DFT results

formula  case  theory  remark  isotropic 119Sn hyperfine parameter at the most spin-polarized atom in charge state 0 [MHz]
interstitial H near the interface of amorphous Al2O3 on SnO(001)  0.2 Å into the SnO from interface 1, bonded to 1 O at charge +1, bonded to 1 Sn at charge -1  HSE06+D3(BJ)  one site in one model; this method missed its lab check  -10193.9